DFT-r2SCAN run on orthorhombic calcium rhodium silicide (CaRh3Si2) [Imma] finished: minimum Rh–Si interatomic distance = 2.39 Å, minimum Ca–Rh interatomic distance = 3.11 Å
DFT-r2SCAN run on tetragonal intermetallic Ti5MoFe4 [P4/mmm] finished: minimum Ti–Fe interatomic distance = 2.55 Å, minimum Ti–Mo interatomic distance = 2.70 Å
DFT-r2SCAN run on monoclinic intermetallic YMg14Ti [Pm] finished: Mg–Mg nearest-neighbor distance = 3.00 Å, minimum Mg–Ti interatomic distance = 3.00 Å, minimum Y–Ti interatomic distance = 3.11 Å
r²SCAN+rVV10 run on CsTl2Br8 [C2/m] finished: minimum Tl–Br interatomic distance = 2.56 Å, minimum Cs–Br interatomic distance = 3.71 Å
DFT-r2SCAN run on Na3LiBi2O6 [C2/m] finished: minimum Bi–O interatomic distance = 2.24 Å, minimum Li–O interatomic distance = 2.33 Å, minimum Na–O interatomic distance = 2.40 Å
DFT-r2SCAN run on monoclinic sodium copper titanium sulfide (Na3CuTi2S6) [C2/m] finished: minimum Ti–S interatomic distance = 2.45 Å, minimum Cu–S interatomic distance = 2.53 Å, minimum Na–S interatomic distance = 2.77 Å
DFT-r2SCAN run on FeIr3 [Pmmm] finished: Ir–Ir nearest-neighbor distance = 2.64 Å, minimum Fe–Ir interatomic distance = 2.67 Å
DFT-r2SCAN run on CaAc2ZrO6 [P21/c] finished: minimum Zr–O interatomic distance = 2.10 Å, minimum Ca–O interatomic distance = 2.32 Å, minimum Ac–O interatomic distance = 2.48 Å
DFT-r2SCAN run on orthorhombic intermetallic Pd3Sn2 [Ibam] finished: Pd–Pd nearest-neighbor distance = 2.64 Å, minimum Pd–Sn interatomic distance = 2.68 Å
r²SCAN+rVV10 run on monoclinic La4SiPTe2 [P2/m] finished: minimum La–P interatomic distance = 3.03 Å, minimum La–Si interatomic distance = 3.03 Å, minimum La–Te interatomic distance = 3.28 Å
DFT-r2SCAN run on trigonal cesium hexafluororhenate(IV) [P-3m1] finished: minimum Re–F interatomic distance = 1.97 Å, minimum Cs–F interatomic distance = 3.13 Å
DFT-r2SCAN run on monoclinic BaBi(CO3)2 [C2/c] finished: minimum C–O interatomic distance = 1.26 Å, minimum Bi–O interatomic distance = 2.32 Å, minimum Ba–O interatomic distance = 2.67 Å
DFT-r2SCAN run on hexagonal intermetallic Ag4Zn3 [P6/mmm] finished: Zn–Zn nearest-neighbor distance = 2.48 Å, Ag–Ag nearest-neighbor distance = 2.60 Å
DFT-r2SCAN run on SrLaY2S4 [P2/m] finished: minimum Y–S interatomic distance = 2.78 Å, minimum Sr–S interatomic distance = 2.94 Å, minimum La–S interatomic distance = 2.95 Å
r²SCAN+rVV10 run on PbAcCuS3 [P21/m] finished: minimum Cu–S interatomic distance = 2.36 Å, minimum Pb–S interatomic distance = 2.84 Å, minimum Ac–S interatomic distance = 3.01 Å
DFT-r2SCAN run on orthorhombic intermetallic Mg5Ni6In [Cmmm] finished: minimum Mg–Ni interatomic distance = 2.61 Å, minimum Ni–In interatomic distance = 2.64 Å